r2SCAN+rVV10 gives NaTaSe2 (P6_3/mmc) a theoretical band gap of 0.69 eV.